With HSE06, we obtain for monoclinic ordered MgGeAs0.5P1.5 (C2, No. 5) a hole Fermi surface complexity factor (HSE06) of 0.9, a smallest eigenvalue of the HSE06 hole effective mass tensor of 0.31 m_0, a largest principal hole effective mass (HSE06) of 0.58 m_0, a smallest HSE06-calculated vertical energy distance from the hole band to the next band near the VB edge of 0.16 eV, an assured hole complexity factor calculated with the HSE06 hybrid functional of 0.9 and an assured HSE06 hole DOS effective mass of 0.41 m_0.

With HSE06, we obtain for Zn2Sn2AsP3 (C2) a hole Fermi surface complexity factor (HSE06) of 1.3, a smallest eigenvalue of the HSE06 hole effective mass tensor of 0.27 m_0, a largest principal hole effective mass (HSE06) of 0.82 m_0, a smallest HSE06-calculated vertical energy distance from the hole band to the next band near the VB edge of 0.04 eV, an assured hole complexity factor calculated with the HSE06 hybrid functional of 1.3 and an assured HSE06 hole DOS effective mass of 0.48 m_0.

With HSE06, we obtain for Hg3BeS4 (I-42m) a hole Fermi surface complexity factor (HSE06) of 2.2, a smallest eigenvalue of the HSE06 hole effective mass tensor of 0.75 m_0, a largest principal hole effective mass (HSE06) of 0.78 m_0, a smallest HSE06-calculated vertical energy distance from the hole band to the next band near the VB edge of 0.01 eV, an assured hole complexity factor calculated with the HSE06 hybrid functional of 2.2 and an assured HSE06 hole DOS effective mass of 1.32 m_0.

With HSE06, we obtain for rhombohedral As1 In1 Se1 Zn1 (R3m, No. 160) a hole Fermi surface complexity factor (HSE06) of 1.4, a smallest eigenvalue of the HSE06 hole effective mass tensor of 0.20 m_0, a largest principal hole effective mass (HSE06) of 2.11 m_0, a smallest HSE06-calculated vertical energy distance from the hole band to the next band near the VB edge of 0.20 eV, an assured hole complexity factor calculated with the HSE06 hybrid functional of 1.4 and an assured HSE06 hole DOS effective mass of 0.35 m_0.

With HSE06, we obtain for cubic Rh1 Sb1 Se1 (P213, No. 198) a hole Fermi surface complexity factor (HSE06) of 6.3, a smallest eigenvalue of the HSE06 hole effective mass tensor of 0.34 m_0, a largest principal hole effective mass (HSE06) of 0.34 m_0, a smallest HSE06-calculated vertical energy distance from the hole band to the next band near the VB edge of 0.35 eV, an assured hole complexity factor calculated with the HSE06 hybrid functional of 6.3 and an assured HSE06 hole DOS effective mass of 1.15 m_0.

Calculations on orthorhombic As1 Ba2 Mg1 P1 (Cmc21, No. 36) with HSE06 yield a hole Fermi surface complexity factor (HSE06) of 1.0, a smallest eigenvalue of the HSE06 hole effective mass tensor of 0.42 m_0, a largest principal hole effective mass (HSE06) of 1.57 m_0, a smallest HSE06-calculated vertical energy distance from the hole band to the next band near the VB edge of 0.08 eV, an assured hole complexity factor calculated with the HSE06 hybrid functional of 1.0 and an assured HSE06 hole DOS effective mass of 0.74 m_0.

Calculations on monoclinic Hf1 S1 Se2 (P21/m, No. 11) with HSE06 yield a hole Fermi surface complexity factor (HSE06) of 2.2, a smallest eigenvalue of the HSE06 hole effective mass tensor of 0.81 m_0, a smallest HSE06-calculated vertical energy distance from the hole band to the next band near the VB edge of 0.04 eV, an assured hole complexity factor calculated with the HSE06 hybrid functional of 2.2 and an assured HSE06 hole DOS effective mass of 2.90 m_0.

With HSE06, we obtain for cubic beryllium telluride (F-43m, No. 216) a hole Fermi surface complexity factor (HSE06) of 2.2, a smallest eigenvalue of the HSE06 hole effective mass tensor of 0.38 m_0, a largest principal hole effective mass (HSE06) of 0.38 m_0, a smallest HSE06-calculated vertical energy distance from the hole band to the next band near the VB edge of 0.00 eV, an assured hole complexity factor calculated with the HSE06 hybrid functional of 2.2 and an assured HSE06 hole DOS effective mass of 0.64 m_0.

With HSE06, we obtain for cubic ordered Hg0.25Cd0.75Se (P-43m, No. 215) a hole Fermi surface complexity factor (HSE06) of 1.8, a smallest eigenvalue of the HSE06 hole effective mass tensor of 0.67 m_0, a largest principal hole effective mass (HSE06) of 0.67 m_0, a smallest HSE06-calculated vertical energy distance from the hole band to the next band near the VB edge of 0.00 eV, an assured hole complexity factor calculated with the HSE06 hybrid functional of 1.8 and an assured HSE06 hole DOS effective mass of 1.00 m_0.

With HSE06, we obtain for AgZn2InTe4 (I-42m) a hole Fermi surface complexity factor (HSE06) of 0.8, a smallest eigenvalue of the HSE06 hole effective mass tensor of 0.41 m_0, a largest principal hole effective mass (HSE06) of 0.52 m_0, a smallest HSE06-calculated vertical energy distance from the hole band to the next band near the VB edge of 0.06 eV, an assured hole complexity factor calculated with the HSE06 hybrid functional of 0.8 and an assured HSE06 hole DOS effective mass of 0.39 m_0.

Calculations on MgGeP2 (I-42d) with HSE06 yield a hole Fermi surface complexity factor (HSE06) of 0.9, a smallest eigenvalue of the HSE06 hole effective mass tensor of 0.32 m_0, a largest principal hole effective mass (HSE06) of 0.57 m_0, a smallest HSE06-calculated vertical energy distance from the hole band to the next band near the VB edge of 0.18 eV, an assured hole complexity factor calculated with the HSE06 hybrid functional of 0.9 and an assured HSE06 hole DOS effective mass of 0.43 m_0.

Calculations on zinc-blende gallium arsenide with HSE06 yield a hole Fermi surface complexity factor (HSE06) of 2.0, a smallest eigenvalue of the HSE06 hole effective mass tensor of 0.38 m_0, a largest principal hole effective mass (HSE06) of 0.38 m_0, a smallest HSE06-calculated vertical energy distance from the hole band to the next band near the VB edge of 0.00 eV, an assured hole complexity factor calculated with the HSE06 hybrid functional of 2.0 and an assured HSE06 hole DOS effective mass of 0.60 m_0.